compound  space group  theory  remark  enthalpy of mixing ΔH$_{mix}$ from the Cmcm end members RbO$_2$Cl and RbO$_2$I [meV atom⁻¹]
Rb$_2$O$_4$ICl  C2/m  BLYP  doubtful: it includes the strain energy of another functional's geometry  18.02